Simulation summary

Compound & System & Theory & Remark & Mean reaction energy (from zero up to this coverage) [eV] \\
\hline
F-substituted α-quartz SiO2(0001) (0.7 O nm⁻² removed from the clean siloxane surface, 2 F added per O removed) & reaction O(surface) + F2(g) → 2 F(surface) + 1/2 O2(g), 1.44 nm² cell & rev-vdW-DF2//r²SCAN+rVV10 & not checked against measurements & -4.73 \\